gaseous MnBr(CO)4, name: bromotetracarbonylmanganese
functional: ωB97M-V//ωB97X-D3(BJ)
proportion of Mn 3d character in the vertically ionised molecular orbital: 62 %
proportion of Br 4p character in the vertically ionised molecular orbital: 25 %
proportion of O 2p character in the vertically ionised molecular orbital: 7 %
proportion of C 2p character in the vertically ionised molecular orbital: 4 %
r.m.s. radius of the orbital that loses an electron on vertical ionisation: 1.7 Å

gaseous Mn(MeCp)(CO), name: carbonyl(methylcyclopentadienyl)manganese
functional: ωB97M-V//ωB97X-D3(BJ)
proportion of Mn 3d character in the vertically ionised molecular orbital: 46 %
proportion of C 2p character in the vertically ionised molecular orbital: 33 %
proportion of O 2p character in the vertically ionised molecular orbital: 17 %
portion of the vertically ionised orbital falling outside the shells occupied in the free atoms: 4 %
r.m.s. radius of the orbital that loses an electron on vertical ionisation: 1.6 Å

gaseous Mn2(CO)10, name: dimanganese decacarbonyl
functional: ωB97M-V//ωB97X-D3(BJ)
proportion of Mn 3d character in the vertically ionised molecular orbital: 39 %
proportion of C 2p character in the vertically ionised molecular orbital: 29 %
proportion of O 2p character in the vertically ionised molecular orbital: 20 %
portion of the vertically ionised orbital falling outside the shells occupied in the free atoms: 6 %
r.m.s. radius of the orbital that loses an electron on vertical ionisation: 2.1 Å